## tetragonal ScHf2Zn3 (P4/mmm)
HSE12s results
D(E) averaged from about 0.4 eV below to about 0.4 eV above EF: 0.503 states/eV per atom